DFT results

Formula; Symmetry; System; Functional; Remark; Result
Fe1 Ni2 Pt1; Pmmm; -; PBE; not the ground state; "density of electronic states g(E) within roughly 0.4 eV on either side of the Fermi level 1.302 states/eV per atom; largest local magnetic moment (spin contribution) 3.030 Bohr magnetons"
Mo1 N2 Nb1; P3m1; at 10 GPa; LDA; -; density of electronic states g(E) within roughly 0.4 eV on either side of the Fermi level 0.573 states/eV per atom